Simulation summary

rev-vdW-DF2 run on BHCl adsorbed on the Mo(321) surface (remark: some starts fell apart, so it may be short-lived) finished: q_ads (Bader) = -0.94 e, Δφ on adsorption at 1.11 nm² per adsorbate = 0.01 eV, ω_max of the adsorbate (harmonic) = 1743 1/cm
r²SCAN+rVV10 run on HCl on Ru(0001) with one hcp-hollow O per four surface Ru atoms in a (2×2) arrangement, coverage 0.99 per nm², intact (remark: at best metastable, as a reacted form is lower in r2SCAN+rVV10) finished: adsorbate net charge from Bader analysis = 0.06 e, ΔΦ_ads = -0.33 eV